Formula	System	Functional	Remark	Result
a-In–Ga–Zn–O with cation ratio In:Ga:Zn = 3:2:1	O atom (of those within 4 Å) whose 1s level changes most at an O vacancy (charge 0)	LAK on r2SCAN geometries	such values missed their lab check; a learned potential made the glass; some sites may ionize in a larger cell; some sites aren't minima in HSE06; some sites include a lasting rearrangement of the glass	¹⁷O C_Q magnitude (mean of 32 sites) 3.86 MHz; smallest absolute ¹⁷O quadrupole coupling constant C_Q among 32 sites 1.93 MHz; greatest magnitude of C_Q = e²qQ/h for ¹⁷O among 32 sites 5.45 MHz; 1σ dispersion in the magnitude of C_Q (e²qQ/h) for ¹⁷O over 32 sites 1.12 MHz; mean abs(C_Q) of ¹⁷O bonded to 2 In and 1 Ga (7 sites) 4.21 MHz; ¹⁷O quadrupole coupling constant magnitude C_Q averaged over the 3 sites where the ¹⁷O bonds to 3 In 4.89 MHz
a-InGaZnO4 (cooling rate 270 K/ps)	O atom (of those within 4 Å) whose 1s level changes most at an O vacancy holding one H (charge -1; with two electrons trapped on metals)	HSE06 on r2SCAN geometries	such values missed their lab check; a learned potential made the glass; most sites may ionize in a larger cell; some sites aren't minima in HSE06; some sites include a lasting rearrangement of the glass; most sites are probably less stable than at charge +1	¹⁷O C_Q magnitude (mean of 26 sites) 4.20 MHz; smallest absolute ¹⁷O quadrupole coupling constant C_Q among 26 sites 2.19 MHz; greatest magnitude of C_Q = e²qQ/h for ¹⁷O among 26 sites 6.23 MHz; 1σ dispersion in the magnitude of C_Q (e²qQ/h) for ¹⁷O over 26 sites 1.12 MHz; mean abs(C_Q) of ¹⁷O bonded to 1 Ga and 2 Zn (3 sites) 4.83 MHz; mean abs(C_Q) of ¹⁷O bonded to 1 In and 2 Ga (4 sites) 4.44 MHz